Calculated properties

Crystal	Space group	Case	Functional	Remark	Result
MgTaSbO6	Pmn21	-	r²SCAN+rVV10	-	energy of formation -2.60 eV/atom
InW4O4	R-3m	-	DFT (r2SCAN)	-	density 10.72 g/cm³; cohesive energy 6.37 eV/atom; states at Fermi level 0.139 per eV per atom
FeIn2Se4	I-4	-	r²SCAN+rVV10	-	volume 27.0 Å³/atom
AcInTeSe	I-4m2	-	rev-vdW-DF2	-	energy of formation -1.16 eV/atom
V9InSn2(10-12) surface	P-3c1	-	DFT (PBEsol)	-	work function 4.14 eV
CaIr5Si3	Cmcm	-	DFT (r2SCAN)	-	net moment 0.00 μB/atom
UCo2B	Cmcm	-	DFT (r2SCAN)	-	net moment 0.20 μB/atom
K4Sr8Nb5V7O36	I-4m2	-	DFT (r2SCAN)	-	net moment 0.00 μB/atom
ZrNbCo4Sn2(1 1 3) surface	P4/mmm	-	r²SCAN+rVV10	-	surface energy 2.33 J/m2
CoPd2TlH	Pmmm	-	DFT (r2SCAN)	-	bulk modulus 141 GPa
Zn2BeSe3	P31	start: r²SCAN	GW (G0W0@r²SCAN)	-	computed band gap 3.58 eV
ZrFe2Ge2	I4/mmm	-	DFT (r2SCAN)	the magnetic order is undecided	net moment 0.00 μB/atom
Y2RuO6	C2/c	-	DFT (r2SCAN)	-	volume 12.7 Å³/atom
MgRu5	Pbcm	no spin	DFT (r2SCAN)	-	volume 15.0 Å³/atom
Ti2Mn3Fe	P63/mmc	-	DFT (r2SCAN)	-	energy of formation -0.10 eV/atom
NiSi2Sb	P3m1	-	r²SCAN+rVV10	-	density 5.29 g/cm³; energy above competing phases 53 meV/atom; cohesive energy 4.56 eV/atom; states at Fermi level 0.21 per eV per atom
FeNi2Bi	C2/m	-	r²SCAN+rVV10	-	volume 17.0 Å³/atom
SnNbF6	P-3	-	r²SCAN+rVV10	-	energy of formation -2.96 eV/atom
BiCo2GaO5	Pca21	-	r²SCAN+U+rVV10	-	volume 12.9 Å³/atom
Sr2Co2ScN3	P2/m	-	DFT (r2SCAN)	-	largest atomic moment 1.43 μB; magnetisation 0.00 T; size of the spin polarisation at Fermi level 0.00 %
CaNi3GeO8	R-3m	-	DFT (r2SCAN)	-	density 4.56 g/cm³; energy above competing phases 38 meV/atom; cohesive energy 4.84 eV/atom; states at Fermi level 0.28 per eV per atom
ScIr2	P63/mmc	-	DFT (r2SCAN)	-	density 14.35 g/cm³; energy above competing phases 21 meV/atom; cohesive energy 6.92 eV/atom; states at Fermi level 0.34 per eV per atom
MnHfN2	P63mc	-	DFT (r2SCAN)	-	magnetisation with spins free to turn 0.00 T; net moment per magnetic atom with spins free to turn 0.00 μB
ScNi3B	Pm-3m	(111) surface, no spin	DFT (r2SCAN)	-	surface energy 1.78 J/m2
ZrTiCr2Ge2(1 1 0) surface	P21/m	-	DFT (r2SCAN)	-	surface energy 1.92 J/m2
rhombohedral perovskite CsGeBr3	-	-	hybrid DFT (HSE06)	-	computed least direct gap 1.53 eV
PdAsS	P213	-	DFT (r2SCAN)	-	energy of formation -0.41 eV/atom
γ-Ge3N4(2 1 0) surface	Fd-3m	-	DFT (r2SCAN)	-	surface energy 2.18 J/m2
MnAuF3	P21/c	-	r²SCAN+U	the magnetic order is undecided	net moment 0.83 μB/atom
Cs2TlMnICl5	P4/mmm	-	hybrid DFT (HSE06)	-	computed band gap 0.00 eV
BiSb2S5	R-3m	-	r²SCAN+rVV10	the magnetic order is undecided	largest atomic moment 0.07 μB; magnetisation 0.01 T; size of the spin polarisation at Fermi level 5 %; lead of parallel spins over the best other order 1 meV per magnetic atom
Ti2RuO7	P21/c	-	r²SCAN+rVV10	-	largest atomic moment 1.03 μB; magnetisation 0.00 T; size of the spin polarisation at Fermi level 0.00 %; lead of parallel spins over the best other order -101 meV per magnetic atom